{"formula": "formation of Cu(C2H5)ClI from CuCl and CH3CH2I by gas-phase oxidative addition", "xc": "ωB97X-D3(BJ)", "Cu partial charge in the first reactant (Hirshfeld scheme) [e]": 0.42, "d(C–I) of the reacting bond in the second reactant [Å]": 2.13, "MBO of the reacting C–I bond in reactant 2": 1.03, "partial atomic charge (Hirshfeld) on the reacting carbon of the second reactant [e]": -0.08}